Calculated properties

| Crystal | Case | Functional | Remark | Result |
|---|---|---|---|---|
| gaseous Mo(EtCp)(CO)(NO) | name: carbonyl(ethylcyclopentadienyl)(nitrosyl)molybdenum | binary-encounter-Bethe (BEB) theory on G0W0 levels//ωB97X-D3(BJ) | not checked against measurements | total ionization cross section at an incident electron energy of 8 eV 0.222 Å²; total ionization cross section at an incident electron energy of 10 eV 1.41 Å²; total ionization cross section at an incident electron energy of 12 eV 2.98 Å²; total ionization cross section at an incident electron energy of 15 eV 5.86 Å²; total ionization cross section at an incident electron energy of 20 eV 12.1 Å²; total ionization cross section at an incident electron energy of 30 eV 21.2 Å² |
| gaseous TeH(hmds) | name: (bis(trimethylsilyl)amido)hydridotellurium | binary-encounter-Bethe (BEB) theory on G0W0 levels//ωB97X-D3(BJ) | not checked against measurements | total ionization cross section at an incident electron energy of 8 eV 0.00489 Å²; total ionization cross section at an incident electron energy of 10 eV 0.833 Å²; total ionization cross section at an incident electron energy of 12 eV 2.34 Å²; total ionization cross section at an incident electron energy of 15 eV 6.39 Å²; total ionization cross section at an incident electron energy of 20 eV 14.8 Å²; total ionization cross section at an incident electron energy of 30 eV 25.9 Å² |
| gaseous Nb(NtBu)Br | name: bromo(tert-butylimido)niobium | binary-encounter-Bethe (BEB) theory on Hartree-Fock orbitals with an ωB97M-V threshold | not checked against measurements | total ionization cross section at an incident electron energy of 8 eV 0.152 Å²; total ionization cross section at an incident electron energy of 10 eV 0.710 Å² |
| gaseous InMe2(NiPr2) | name: (diisopropylamido)dimethylindium | binary-encounter-Bethe (BEB) theory on G0W0 levels//ωB97X-D3(BJ) | not checked against measurements | total ionization cross section at an incident electron energy of 8 eV 0.0926 Å²; total ionization cross section at an incident electron energy of 10 eV 0.644 Å²; total ionization cross section at an incident electron energy of 12 eV 1.65 Å²; total ionization cross section at an incident electron energy of 15 eV 4.91 Å²; total ionization cross section at an incident electron energy of 20 eV 12.1 Å²; total ionization cross section at an incident electron energy of 30 eV 22.2 Å² |